Simulation summary

Calculations on RhF6* dissociation to RhF5* + F* on NH/Rh(111) with 6.0 NH species/nm² (1.01 nm² cell) with RPBE//rev-vdW-DF2 (remark: the layer rearranges into a higher form than its reference, and a lower one may exist) yield an activation barrier from the adsorbed reactant of 0.98 eV.
Calculations on CH3CH2I* dissociation to C2H5* + I* on N(CH3)2/Mo(110) with 4.5 N(CH3)2 species/nm² (1.12 nm² cell) with rev-vdW-DF2 (remark: this method missed its lab check on clean surfaces' barriers; the program warned about an electronic state; the layer rearranges into a higher form than its reference, and a lower one may exist; the barrier may be too low, as DFT didn't follow the whole path) yield an activation barrier from the adsorbed reactant of 0.07 eV.
With r²SCAN+rVV10//rev-vdW-DF2, we obtain for the reaction Ir(EtCp)(cod)* → Ir(cyclo[CCH2CH2CHCHCH2CH2CH])(EtCp)* + H* on Ir(100) (cod: 1,5-cyclooctadiene) (remark: the same calculation in rev-vdW-DF2 missed its lab check) an activation barrier from the adsorbed reactant of 0.60 eV and an energy of the transition state relative to the gas-phase reactant of -1.63 eV.
Calculations on the reaction Ru(cymene)(tmm)* → Ru(tmm)* + cymene* on Ru(0001) precovered with 7.5 O per nm² (1.59 nm² cell, cymene: p-cymene, tmm: trimethylenemethane) with rev-vdW-DF2 (remark: this method missed its lab check on clean surfaces' barriers; the path may rise further; only an estimate, as no saddle converged) yield an activation barrier from the adsorbed reactant of 1.70 eV.